Simulation summary

Task: estimate the r2SCAN meta-GGA result for the C_i defect in tetragonal V5Si3.
Answer: binding energy for single-C insertion -0.73 eV, relaxation volume of one C interstitial 5.9 Å^3 and change in total magnetization of the cell upon insertion of one C atom 0.00 μB

Q: What does r2SCAN meta-GGA give for a (01-15)-oriented surface of beta-DyAl3 (No. 166)?
A: The workfunction is 4.2 eV.

Task: estimate the r2SCAN meta-GGA result for a (001)-oriented surface of Ta3In (No. 123).
Answer: H adsorption energy (r2SCAN) -0.64 eV

Q: What does r2SCAN meta-GGA give for the (30-4) surface of ScRhO3 (P21/c)?
A: The E_surf is 2.0 J/m².

Q: What does RPBE give for a (100)-oriented surface of DySb (No. 225)?
A: The RPBE adsorption energy of O is -0.29 eV, the RPBE-calculated adsorption energy E_ads for CO is -0.45 eV and the relative adsorption energy E_ad(O) − E_ad(CO) at the RPBE level is 0.16 eV.

Task: estimate the r2SCAN meta-GGA result for the (0001) surface of Rh2In3 (P-3m1) (remark: on (0001), nearest to Rh).
Answer: ΔE‡_diss from H2(g) (r²SCAN) 0.38 eV and r²SCAN transition state energy for dissociative chemisorption of H2 0.38 eV

Q: What does r2SCAN meta-GGA give for BaSrHf2O6 (Fm-3m)?
A: The shear modulus is 108 GPa and the elastic modulus (E) is 269 GPa.

Task: estimate the r2SCANh result for ScNb(PO4)2(SO4) (No. 9).
Answer: calculated energy gap 4.0 eV

Q: What does r2SCAN meta-GGA give for a (013)-oriented surface of Tb2Co2Al (No. 71)?
A: The workfunction is 3.4 eV.

Q: What does r2SCAN meta-GGA give for Mn3Zn5 (No. 65)?
A: The calculated density is 7.25 g/cm^3, the energy relative to competing phases is 22 meV per atom, the crystal binding energy relative to isolated atoms is 2.22 eV atom⁻¹ and the electronic density of states at the Fermi level N(E_F) is 0.40 per eV per atom.

Task: estimate the RPBE result for the (100) surface of Ca4Ir6O19 (I23).
Answer: RPBE adsorption energy of H -1.19 eV, RPBE-calculated adsorption energy E_ads for CH3 0.06 eV and relative adsorption energy E_ad(H) − E_ad(CH3) at the RPBE level -1.24 eV

Task: estimate the DD-r2SCANH with spin-orbit coupling result for Sc2O2(TeO3) (No. 14).
Answer: calculated energy gap 6.0 eV

Task: estimate the r2SCAN meta-GGA result for Bi6SbO12 (R-3).
Answer: bulk modulus 89 GPa

Q: What does r2SCAN meta-GGA give for zinc-blende ZnO?
A: The bulk modulus is 150 GPa.
Experiment gives ZnO (zincite, P63mc) a bulk modulus of 142.6 GPa (single crystal, 298 K, adiabatic, constant electric field).

Q: What does HSE06 hybrid DFT give for LiNbN2 (No. 166)?
A: The calculated energy gap is 1.8 eV.

Q: What does r2SCAN+U give for CuCrO4 (No. 63)?
A: The largest atomic magnetic moment is 0.72 μB, the magnetization is 0.00 T and the energy advantage of parallel spin alignment over the best alternative arrangement is -3 meV per magnetic atom.

Task: estimate the r2SCAN meta-GGA result for CdInGaO4 (Cmcm).
Answer: shear modulus 48 GPa and elastic modulus (E) 131 GPa

Q: What does r2SCAN meta-GGA give for the (110) surface of pyrochlore Y2Ti2O7 (Fd-3m)?
A: The VBM depth below vacuum is 6.1 eV.

Task: estimate the HSE06 hybrid DFT result for CdGa2SnO6 (No. 146).
Answer: calculated E_g (direct) 3.24 eV

Task: estimate the r2SCAN+U result for a (112)-oriented surface of ScVO4 (No. 63).
Answer: VBM depth below vacuum 7.6 eV

Q: What does r2SCAN meta-GGA give for the (01-15) surface of Ra4CaHf5O15 (R-3m)?
A: The E_surf is 1.1 J/m².

Task: estimate the G0W0 with the Bethe-Salpeter equation (from r2SCAN) result for 2H-BaNiO3.
Answer: G0W0-BSE energy of the first direct exciton 1.75 eV and calculated E_b of the optical-gap exciton 1.24 eV

Q: What does r2SCAN meta-GGA give for Hf12Zr4N15F (P-3m1) (no spin)?
A: The calculated energy gap is 0.0 eV.

Task: estimate the r2SCAN meta-GGA result for Sc5Si3 (No. 193).
Answer: atomic volume 20 Å³ per atom

Q: What does HSE06 hybrid DFT give for Zn3Ni36MnO40 (No. 2)?
A: The ΔE_f is -1.5 eV atom⁻¹.

Q: What does DFT (PBEsol) give for LiCr2B6 (No. 191)?
A: The atomic volume is 7 Å³ per atom.

Task: estimate the r2SCAN meta-GGA result for BaCaGa4O8 (No. 44).
Answer: bulk modulus 92 GPa

Q: What does r2SCAN meta-GGA give for Zr5TiN6 (No. 12)?
A: The calculated density is 6.97 g/cm^3, the energy relative to competing phases is 44 meV per atom, the crystal binding energy relative to isolated atoms is 7.06 eV atom⁻¹ and the electronic density of states at the Fermi level N(E_F) is 0.36 per eV per atom.

Task: estimate the r2SCAN meta-GGA result for Y2TlPb3 (Amm2).
Answer: calculated density 9.85 g/cm^3, energy relative to competing phases 23 meV per atom, crystal binding energy relative to isolated atoms 3.59 eV atom⁻¹ and electronic density of states at the Fermi level N(E_F) 0.58 per eV per atom

Q: What does r2SCAN meta-GGA give for Ca2HoTaO6 (No. 14) (remark: 4f moments left out)?
A: The total magnetic moment per atom is 0.0 μB per atom.

Task: estimate the r2SCAN meta-GGA result for the (203) surface of V4MoMn (P4/mmm).
Answer: E_surf 2.7 J/m²

Q: What does r2SCAN+rVV10 give for a (001)-oriented surface of CsAlBr4 (No. 62) (remark: about 0.9 eV less on a face of like energy; the crystal distorts in a learned potential)?
A: The electron affinity (semilocal DFT) is 2.56 eV and the semilocal ionization energy is 7.60 eV.